First-principles data

We ran r²SCAN+rVV10 on monoclinic KDy(C2O4)(SO4)·H2O [P2_1/c] and found that its energy spacing of the two uppermost valence bands is 0.00 eV.